Calculated properties

[r2SCAN+rVV10 with HSE06 band edges] Pd2B (110) (Pnnm)/HfO2 (11-1) (P21/c) interface (remark: this method failed a lab check: a barrier's change between two metals on one substrate): electron barrier height = 1.94 eV, hole barrier height = 3.73 eV
[HSE06] SnIn2ZnP4 (I-42m, tetragonal): theoretical direct band gap = 1.46 eV, theoretical band gap including spin-orbit coupling = 1.43 eV
[r2SCAN+rVV10 with HSE06 band edges] P4/mmm TiAl(001) on F-43m ThNiSn(100) (remark: this method failed a lab check: a barrier's change between two metals on one substrate): electron barrier height = 0.0139 eV, hole barrier height = 0.218 eV
[r²SCAN] InTi3B4 (P-6m2, hexagonal) (remark: the crystal is unstable): energy liberated by reaction with solid Al = 0.51 eV per Al atom
[r2SCAN+rVV10 with HSE06 band edges] TaS2 (0001) (P63/mmc)/ZnS (100) (F-43m) interface (remark: this method failed a lab check: a barrier's change between two metals on one substrate): electron barrier height = 3.01 eV, hole barrier height = 0.399 eV
[r2SCAN+rVV10 with HSE06 band edges] P63/mmc MoSe2(0001) on I-42m Ag2ZnSnS4(001): VBO (MoSe2 − Ag2ZnSnS4) = -0.0969 eV, CBO (MoSe2 − Ag2ZnSnS4) = -0.0205 eV
[r²SCAN] Ni3P (I-4, tetragonal): net spin moment = 0.00 μ_B/atom
[r²SCAN] Ni4GeSi3 (P21/m): net spin moment = 0.00 μ_B/atom
[r2SCAN+rVV10] P42/mnm CrO2(100) on P3121 Te(10-10): shortest nearest-neighbor distance across the interface = 2.86 Å, interface dipole potential = 1.49 eV
[r2SCAN+rVV10] Cr (100) (Im-3m)/CaS (100) (Fm-3m) interface (remark: this method failed a lab check: work of separation): work of interfacial separation = 0.725 J/m^2
[r2SCAN+rVV10] HfSiO4 (101) (I41/amd)/ZnSe (110) (F-43m) interface: work of interfacial separation = 0.581 J/m^2, shortest nearest-neighbor distance across the interface = 1.98 Å, interface dipole potential = -1.22 eV
[r2SCAN+rVV10] Fm-3m Co2FeSi(100) on C2/m Al2O3(100): shortest nearest-neighbor distance across the interface = 2.05 Å, interface dipole potential = 1.05 eV
[r2SCAN+rVV10] P63/mmc Cd(10-11) on F-43m AlSb(110) (remark: this method failed a lab check: work of separation): work of interfacial separation = 1.01 J/m^2
[r2SCAN+rVV10 with HSE06 band edges] TaN (100) (Fm-3m)/KMgF3 (100) (Pm-3m) interface (remark: this method failed a lab check: a barrier's change between two metals on one substrate): electron barrier height = 2.10 eV, hole barrier height = 7.70 eV
[r2SCAN+rVV10] Fm-3m SrF2(110) on R-3 CaSnO3(10-14): work of interfacial separation = 1.25 J/m^2, shortest nearest-neighbor distance across the interface = 2.13 Å, interface dipole potential = -1.53 eV
[r2SCAN with HSE06 band edges] Ga–CdSe (10-10) interface (remark: this method failed a lab check: a barrier's change between two contacts on one III–V crystal; this method failed a lab check: a barrier's change between two nitrides or other such compounds on Si or Ge): electron barrier height = -0.175 eV, hole barrier height = 1.59 eV
[r2SCAN+rVV10 with HSE06 band edges] NiSb2 (110) (Pnnm)/BAs (110) (F-43m) interface (remark: this method failed a lab check: a barrier's change between two metals on one substrate): electron barrier height = 1.39 eV, hole barrier height = 0.365 eV
[r2SCAN+rVV10 with HSE06 band edges] Ni3C (01-12) (R-3c)/TiO2 (100) (P42/mnm) interface (remark: this method failed a lab check: a barrier's change between two metals on one substrate): electron barrier height = 0.462 eV, hole barrier height = 2.91 eV
[r2SCAN+rVV10] Nb5Si3 (100) (I4/mcm)/BaS (100) (Fm-3m) interface: shortest nearest-neighbor distance across the interface = 2.51 Å
[r²SCAN] TiBa3O5 (R3c, rhombohedral): ε_misfit on Si(111) (best match with symmetry retained) = 1.5 %, MCIA on the silicon (111) substrate for mismatch up to 2% = 51 Å², misfit strain for the best simple symmetry-preserving match to Si(111) = 1.5 %, in-plane strain for the best simple epitaxial match to the silicon (111) substrate = 1.5 %
[r²SCAN] GaW2Zr4B10 (P-6m2, hexagonal) (remark: with spin-orbit coupling): decomposition energy ΔE_d (compound minus competing phases) = 61 meV per atom
[r2SCAN+rVV10 with HSE06 band edges] Pt (100) (Fm-3m)/BaZrO3 (100) (Pm-3m) interface (remark: this method failed a lab check: a barrier's change between two metals on one substrate): electron barrier height = 2.33 eV, hole barrier height = 2.35 eV
[r2SCAN+rVV10] MgCu2 (100) (Fd-3m)/SnO2 (100) (P42/mnm) interface: shortest nearest-neighbor distance across the interface = 1.91 Å, interface dipole potential = -2.34 eV
[r2SCAN+rVV10 with HSE06 band edges] Pm-3m TaIr3(110) on F-43m ZnTe(110), fit 2 (remark: this method failed a lab check: a barrier's change between two metals on one substrate): electron barrier height = 1.03 eV, hole barrier height = 1.00 eV
[r2SCAN+rVV10 with HSE06 band edges] LaOBr (001) (P4/nmm)/AlInP2 (100) (P-4m2) [zincblende (110)] heterojunction: VBO (LaOBr − AlInP2) = -2.13 eV, CBO (LaOBr − AlInP2) = 0.709 eV
[r²SCAN] In–ZnS (001) interface: interfacial energy σ = -0.00522 J/m^2
[r2SCAN+rVV10] WSeS/Mo0.5W0.5S2 vdW heterojunction: binding energy between the layers = 17.7 meV/Å^2, d_interlayer = 3.41 Å, interface dipole energy = -0.0152 eV
[r2SCAN+rVV10] HgF2 (110) (Fm-3m)/Ca3WO6 (001) (P21/c) interface, coincidence cell 2: work of interfacial separation = 1.94 J/m^2, shortest nearest-neighbor distance across the interface = 2.03 Å, interface dipole potential = 1.40 eV
[r2SCAN+rVV10] NaCl (100) (Fm-3m)/TmOI (001) (P4/nmm) interface: work of interfacial separation = 0.251 J/m^2, shortest nearest-neighbor distance across the interface = 3.40 Å, interface dipole potential = 0.153 eV
[r2SCAN+rVV10 with HSE06 band edges] Nb3Pt (100) (Pm-3n)/ZnAl2S4 (100) (Fd-3m) interface (remark: this method failed a lab check: a barrier's change between two metals on one substrate): electron barrier height = 0.637 eV, hole barrier height = 2.77 eV
[a dielectric-dependent hybrid + SOC] β-Ga2O3–β-Al1.5In0.5O3 heterointerface, (−201) orientation, at the in-plane lattice constant of β-Ga2O3: CBO (β-Al1.5In0.5O3 − β-Ga2O3) = 1.01 eV, theoretical band gap of β-Ga2O3 = 5.05 eV, theoretical band gap of β-Al1.5In0.5O3 = 6.11 eV
[r2SCAN+rVV10] Li3PO4 (100) (Pnma)/Cu2CdSiS4 (110) (Pmn21) interface: work of interfacial separation = 0.376 J/m^2, shortest nearest-neighbor distance across the interface = 2.34 Å, interface dipole potential = -0.658 eV